Si2H6 + I → SiH3SiH2 + HI reaction with all species adsorbed on Mo(111) | r2SCAN+rVV10//rev-vdW-DF2 (remark: not checked against measurements) | reaction energy relative to isolated adsorbed species, without coadsorbate interactions: 0.89 eV
conversion of surface-bound cyclo[CCHCHCHCHCH] to cyclo[CCCHCHCHCH] by O adatoms, with OH* as co-product, on Ru(10-15) | r2SCAN+rVV10//rev-vdW-DF2 (remark: not checked against measurements) | reaction energy relative to isolated adsorbed species, without coadsorbate interactions: 0.55 eV